{"compound": "InGaAl2N4", "space_group": "R-3m, rhombohedral", "system": "-3% uniaxial strain along [0001], other dimensions held", "method": "PBEsol", "energy difference ΔE with respect to the unstrained lattice [meV atom⁻¹]": 14.93, "uniaxial stress (tension positive) [GPa]": -16.55}
{"compound": "Ba2GaNbO6", "space_group": "Fm-3m, cubic", "system": "-3% biaxial strain in the (111) plane", "method": "r2SCAN+D3(BJ)-ATM", "energy difference ΔE with respect to the unstrained lattice [meV atom⁻¹]": 29.14, "mean biaxial stress (tension positive) [GPa]": -12.48}
{"compound": "MgTl2SiTe4", "space_group": "I-42m, tetragonal", "system": "+1.5% uniaxial strain along [100]", "method": "AM05", "energy difference ΔE with respect to the unstrained lattice [meV atom⁻¹]": 0.486, "uniaxial stress (tension positive) [GPa]": 0.337}
{"compound": "Mg3Zn3S2Te3Se", "space_group": "Cm, monoclinic", "system": "-1% uniaxial strain along [010]", "method": "PET-OMat-S (machine-learned potential)", "energy difference ΔE with respect to the unstrained lattice [meV atom⁻¹]": 0.501, "uniaxial stress (tension positive) [GPa]": -0.582}
{"compound": "copper aluminium diselenide", "space_group": "P42/m, tetragonal", "system": "+0.75% biaxial strain in the (001) plane", "method": "SOGGA", "energy difference ΔE with respect to the unstrained lattice [meV atom⁻¹]": 0.207, "mean biaxial stress (tension positive) [GPa]": 0.264}
{"compound": "Mg2C", "space_group": "Fm-3m", "system": "+3% biaxial strain in the (001) plane", "method": "vdW-DF3-opt1", "energy difference ΔE with respect to the unstrained lattice [meV atom⁻¹]": 18.00, "mean biaxial stress (tension positive) [GPa]": 7.530}
{"compound": "Sc3RuAg2", "space_group": "P4/mmm", "system": "+1% uniaxial strain along [001]", "method": "PET-OMat-S (machine-learned potential)", "energy difference ΔE with respect to the unstrained lattice [meV atom⁻¹]": 0.437, "uniaxial stress (tension positive) [GPa]": 0.714}
{"compound": "Ga2AlN2P", "space_group": "P3m1, trigonal", "system": "+2% biaxial strain in the (11-20) plane, other dimensions held", "method": "PET-OMAD-S (machine-learned potential)", "energy difference ΔE with respect to the unstrained lattice [meV atom⁻¹]": 10.64, "mean biaxial stress (tension positive) [GPa]": 5.936}
{"compound": "Ti2Ag", "space_group": "I4/mmm", "system": "+2% uniaxial strain along [100]", "method": "EAM (force field)", "energy difference ΔE with respect to the unstrained lattice [meV atom⁻¹]": 1.933, "uniaxial stress (tension positive) [GPa]": 1.539}
{"compound": "Zn2SSe", "space_group": "P3m1, trigonal", "system": "+2.25% uniaxial strain along [0001], other dimensions held", "method": "AM05", "energy difference ΔE with respect to the unstrained lattice [meV atom⁻¹]": 3.997, "uniaxial stress (tension positive) [GPa]": 2.735}
{"compound": "MgCd2HgSe4", "space_group": "I-42m, tetragonal", "system": "+1.2% biaxial strain in the (001) plane", "method": "OFR2", "energy difference ΔE with respect to the unstrained lattice [meV atom⁻¹]": 0.899, "mean biaxial stress (tension positive) [GPa]": 0.464}
{"compound": "CsKZrF6", "space_group": "P312, trigonal", "system": "-4.5% biaxial strain in the (10-10) plane", "method": "LDA", "energy difference ΔE with respect to the unstrained lattice [meV atom⁻¹]": 5.510, "mean biaxial stress (tension positive) [GPa]": -0.950}
{"compound": "Al8P5Sb3", "space_group": "Pm, monoclinic", "system": "+2.25% biaxial strain in the (010) plane, other dimensions held", "method": "MACE-MPA-0+D3(BJ) (machine-learned potential)", "energy difference ΔE with respect to the unstrained lattice [meV atom⁻¹]": 13.50, "mean biaxial stress (tension positive) [GPa]": 3.966}
{"compound": "Sc2InGaN4", "space_group": "Cmmm, orthorhombic", "system": "+3.6% biaxial strain in the (100) plane, other dimensions held", "method": "r2SCAN", "energy difference ΔE with respect to the unstrained lattice [meV atom⁻¹]": 41.09, "mean biaxial stress (tension positive) [GPa]": 15.23}
{"compound": "InAl7N5AsP2", "space_group": "Pm, monoclinic", "system": "+2% uniaxial strain along [010]", "method": "SOGGA11", "energy difference ΔE with respect to the unstrained lattice [meV atom⁻¹]": 2.745, "uniaxial stress (tension positive) [GPa]": 3.125}
{"compound": "YScIn2N4", "space_group": "P4mm", "system": "+1% biaxial strain in the (001) plane", "method": "SevenNet-l3i5+D3(BJ) (machine-learned potential)", "energy difference ΔE with respect to the unstrained lattice [meV atom⁻¹]": 2.423, "mean biaxial stress (tension positive) [GPa]": 2.937}
{"compound": "4H-SnS2", "space_group": "P63mc", "system": "+1.5% shear strain between [1-100] and [11-20]", "method": "PET-OMat-S+D3(BJ) (machine-learned potential)", "energy difference ΔE with respect to the unstrained lattice [meV atom⁻¹]": 0.762, "stress in shear [GPa]": 0.718}
{"compound": "ZnTa2O6", "space_group": "P42/mnm", "system": "+1.5% uniaxial strain along [001]", "method": "MACE-MPA-0 (machine-learned potential)", "energy difference ΔE with respect to the unstrained lattice [meV atom⁻¹]": 2.262, "uniaxial stress (tension positive) [GPa]": 4.039}
{"compound": "Mo2SSe2Te", "space_group": "Pm", "system": "+2% biaxial strain in the (001) plane, other dimensions held", "method": "r2SCAN+D3(BJ)", "energy difference ΔE with respect to the unstrained lattice [meV atom⁻¹]": 11.20, "mean biaxial stress (tension positive) [GPa]": 4.085}
{"compound": "calcium metaniobate", "space_group": "C2/m, monoclinic", "system": "+1% biaxial strain in the (001) plane", "method": "LDA", "energy difference ΔE with respect to the unstrained lattice [meV atom⁻¹]": 1.692, "mean biaxial stress (tension positive) [GPa]": 2.193}
{"compound": "GaAl2PAs2", "space_group": "I-4m2, tetragonal", "system": "+3.6% biaxial strain in the (001) plane, other dimensions held", "method": "PBEsol", "energy difference ΔE with respect to the unstrained lattice [meV atom⁻¹]": 27.76, "mean biaxial stress (tension positive) [GPa]": 5.323}
{"compound": "Ga2Al2PAs3", "space_group": "Fmm2, orthorhombic", "system": "-1.5% biaxial strain in the (001) plane", "method": "PBEsol", "energy difference ΔE with respect to the unstrained lattice [meV atom⁻¹]": 3.737, "mean biaxial stress (tension positive) [GPa]": -1.838}
{"compound": "Au2In2BiSb", "space_group": "P-4m2, tetragonal", "system": "+3% biaxial strain in the (001) plane", "method": "SCAN+rVV10", "remark": "doubtful", "energy difference ΔE with respect to the unstrained lattice [meV atom⁻¹]": 13.49}
{"compound": "yttrium oxytelluride", "space_group": "I4/mmm, tetragonal", "system": "+1.6% uniaxial strain along [100], other dimensions held", "method": "r2SCAN", "energy difference ΔE with respect to the unstrained lattice [meV atom⁻¹]": 2.793, "uniaxial stress (tension positive) [GPa]": 3.055}
{"compound": "chalcopyrite cadmium silicon phosphide", "system": "+3.6% uniaxial strain along [110], other dimensions held", "method": "PBEsol", "energy difference ΔE with respect to the unstrained lattice [meV atom⁻¹]": 11.53, "uniaxial stress (tension positive) [GPa]": 4.748}
{"compound": "TiVGe", "space_group": "P4/nmm, tetragonal", "system": "+1.2% shear strain between [001] and [110]", "method": "PET-MAD-S 1.6 (machine-learned potential)", "energy difference ΔE with respect to the unstrained lattice [meV atom⁻¹]": 0.481, "stress in shear [GPa]": 0.853}
{"compound": "VPd2Au", "space_group": "P4/mmm, tetragonal", "system": "+1.5% uniaxial strain along [100]", "method": "SevenNet-0 (machine-learned potential)", "energy difference ΔE with respect to the unstrained lattice [meV atom⁻¹]": 1.608, "uniaxial stress (tension positive) [GPa]": 2.160}
{"compound": "CsRbLiInH6", "space_group": "P3m1", "system": "-0.8% biaxial strain in the (0001) plane", "method": "r2SCAN", "energy difference ΔE with respect to the unstrained lattice [meV atom⁻¹]": 0.325, "mean biaxial stress (tension positive) [GPa]": -0.388}
{"compound": "ZrTiTa2Mo6", "space_group": "Amm2, orthorhombic", "system": "-1.5% biaxial strain in the (001) plane", "method": "PET-OMat-S (machine-learned potential)", "energy difference ΔE with respect to the unstrained lattice [meV atom⁻¹]": 5.534, "mean biaxial stress (tension positive) [GPa]": -3.582}
{"compound": "NaAg3ZrSe4", "space_group": "P-43m, cubic", "system": "-2% biaxial strain in the (111) plane", "method": "PBEsol", "energy difference ΔE with respect to the unstrained lattice [meV atom⁻¹]": 2.182, "mean biaxial stress (tension positive) [GPa]": -0.643}
{"compound": "Ag2HgSnS4", "space_group": "I-42m, tetragonal", "system": "+1% uniaxial strain along [001]", "method": "optB88-vdW", "energy difference ΔE with respect to the unstrained lattice [meV atom⁻¹]": 0.184, "uniaxial stress (tension positive) [GPa]": 0.231}
{"compound": "CaLaNi2Si4", "space_group": "Amm2, orthorhombic", "system": "+3% biaxial strain in the (100) plane, other dimensions held", "method": "SevenNet-l3i5 (machine-learned potential)", "energy difference ΔE with respect to the unstrained lattice [meV atom⁻¹]": 20.94, "mean biaxial stress (tension positive) [GPa]": 5.901}